DFT results

Task: estimate the DFT (r2SCAN) result for B₂HfPbS₆ in R-3, No. 148.
Answer: frequency of the lowest Γ-point optical mode (negative values denote imaginary frequencies) 42.04 cm^-1

Q: What does DFT (r2SCAN) give for ordered In₀.₈Al₀.₂Sb in R3m, No. 160?
A: The frequency of the lowest Γ-point optical mode (negative values denote imaginary frequencies) is 26.98 cm^-1, the isotropic average of the lattice thermal conductivity tensor at 300 K is 12.03 W m-1 K-1, the in-plane (⊥ c) lattice thermal conductivity at 300 K is 13.63 W m-1 K-1 and the average κL at 300 K (isotopically pure) is 12.11 W m-1 K-1.

Q: What does DFT (r2SCAN) give for Ta₄W₃ in I4/mmm, No. 139?
A: The frequency of the lowest Γ-point optical mode (negative values denote imaginary frequencies) is 50.23 cm^-1.

Task: estimate the DFT (r2SCAN) result for Ag3GaP2O8 in C2/m (on the lattice of Na3GaP2O8).
Answer: frequency of the lowest Γ-point optical mode (negative values denote imaginary frequencies) 20.64 cm^-1, average high-frequency dielectric constant 3.702 and long-wavelength index of refraction (isotropic average) 1.924

Q: What does DFT (r2SCAN) give for Cs2KBr3 in P-3m1?
A: The frequency of the lowest Γ-point optical mode (negative values denote imaginary frequencies) is 39.50 cm^-1.

Task: estimate the DFT (LDA) result for In2Al2AsSb3 in Pmm2.
Answer: frequency of the lowest Γ-point optical mode (negative values denote imaginary frequencies) 41.45 cm^-1

Task: estimate the hybrid DFT (HSE06) result for TiRh5 in Cmmm.
Answer: frequency of the lowest Γ-point optical mode (negative values denote imaginary frequencies) 132.3 cm^-1

Task: estimate the DFT (r2SCAN) result for Ga₃HfRh₆Zr₂ in Immm, No. 71 (pressure: 2.5 GPa).
Answer: frequency of the lowest Γ-point optical mode (negative values denote imaginary frequencies) 101.5 cm^-1

Q: What does PET-MAD-S 1.6 (machine-learned potential) give for ordered Ta₁.₅Nb₂.₅Pt in Amm2, No. 38 ([010], [100] shear strain component = +1.2%)?
A: The frequency of the lowest Γ-point optical mode (negative values denote imaginary frequencies) is 28.42 cm^-1.

Task: estimate the PET-OMAD-S (machine-learned potential) result for AuCd₂Ga in R3m, No. 160.
Answer: frequency of the lowest Γ-point optical mode (negative values denote imaginary frequencies) 66.01 cm^-1

Q: What does rVV10 give for ordered SnMoS₀.₅Se₃.₅ in P3m1, No. 156 (in the unit cell of Ti₂Mo₂SSe₇)?
A: The frequency of the lowest Γ-point optical mode (negative values denote imaginary frequencies) is 13.99 cm^-1.

Q: What does r²SCAN+D3(BJ)-ATM give for Mg2CdZnO4 in Cm (+1% biaxial strain in the (001) plane)?
A: The frequency of the lowest Γ-point optical mode (negative values denote imaginary frequencies) is 76.40 cm^-1, the average high-frequency dielectric constant is 3.654 and the long-wavelength index of refraction (isotropic average) is 1.911.

Q: What does hybrid DFT (HSE06) give for CaO₈TeZr₂ in Cmmm, No. 65 (+1.5% equibiaxial strain in (001))?
A: The frequency of the lowest Γ-point optical mode (negative values denote imaginary frequencies) is 103.2 cm^-1.

Q: What does SevenNet-0+D3(BJ) (machine-learned potential) give for Br₆Ga₂Pb in R3, No. 146 (-4.5% equibiaxial strain in (0001))?
A: The frequency of the lowest Γ-point optical mode (negative values denote imaginary frequencies) is 17.44 cm^-1.

Q: What does r²SCAN+D3(BJ) give for InAsSb2Se2Te4 in Pm?
A: The frequency of the lowest Γ-point optical mode (negative values denote imaginary frequencies) is -59.24 cm^-1.

Q: What does DFT (PBEsol) give for Ni₄PdSc in F-43m, No. 216 (uniaxial strain ε = -3% along [110])?
A: The frequency of the lowest Γ-point optical mode (negative values denote imaginary frequencies) is 116.2 cm^-1.

Q: What does DFT (PBEsol) give for InMnO3 in P63/mmc (at 3 GPa)?
A: The frequency of the lowest Γ-point optical mode (negative values denote imaginary frequencies) is 84.17 cm^-1.

Task: estimate the hybrid DFT (HSE06) result for CLiNiRh₂ in P4/mmm, No. 123 (in the unit cell of MgRh₂NiC).
Answer: frequency of the lowest Γ-point optical mode (negative values denote imaginary frequencies) 59.36 cm^-1

Task: estimate the DFT (PBEsol) result for F₃K in R-3m, No. 166.
Answer: frequency of the lowest Γ-point optical mode (negative values denote imaginary frequencies) 116.5 cm^-1, average high-frequency dielectric constant 2.554, long-wavelength index of refraction (isotropic average) 1.598 and refractive index difference ne − no 0.617

Task: estimate the WC result for GaSbO₄ (gallium antimonate) in F-43m, No. 216.
Answer: frequency of the lowest Γ-point optical mode (negative values denote imaginary frequencies) -166.2 cm^-1

Q: What does DFT (r2SCAN) give for ordered AlP₀.₈Sb₀.₂ in I-4m2, No. 119?
A: The frequency of the lowest Γ-point optical mode (negative values denote imaginary frequencies) is 72.59 cm^-1.

Q: What does DFT (r2SCAN) give for ordered LiGa₀.₅Al₀.₅O₂ in I-4, No. 82?
A: The frequency of the lowest Γ-point optical mode (negative values denote imaginary frequencies) is 257.0 cm^-1.

Task: estimate the PET-MAD-S 1.6+D3(BJ) (machine-learned potential) result for ZnI₂ (zinc iodide) in P-3m1, No. 164 (in the unit cell of ZnAt₂).
Answer: frequency of the lowest Γ-point optical mode (negative values denote imaginary frequencies) 53.25 cm^-1

Q: What does DFT (PBEsol) give for Na2ZnSiS4 in I-4 (on the lattice of Na2ZnSiSe4)?
A: The frequency of the lowest Γ-point optical mode (negative values denote imaginary frequencies) is 23.54 cm^-1, the average high-frequency dielectric constant is 4.416, the long-wavelength index of refraction (isotropic average) is 2.101 and the refractive index difference ne − no is -0.015.